compound, space group, method, mean spacing of the layers [Å]
AgP2VSe6, C2, PBE+D3(BJ), 6.500
Bi2Sb4Se2Te7, C2/m, PBE+D3(BJ), 9.890
ZrSnS4, P2/m, PBE+D3(BJ), 5.729
antimony tribromide, C2/m, PBE+D3(BJ), 6.414